Computed values

When perovskite BaZrO3 with 1 Al substituting for Zr and 1 H interstitial per 8 formula units (lowest-energy configuration found, zero stress, space group Pm, pseudocubic axes with a ≤ b ≤ c) is calculated with PBEsol on r2SCAN+rVV10 geometries (remark: not checked against measurements; its symmetry isn't settled), the average Born effective charge of Al along the a axis is 3.66 e, the mean aluminum dynamical effective charge along the b axis is 3.79 e, the average c-axis Born charge of aluminum is 3.35 e, the average Born effective charge of O along the a axis is -2.85 e, the mean oxygen dynamical effective charge along the b axis is -2.83 e and the average c-axis Born charge of oxygen is -2.81 e.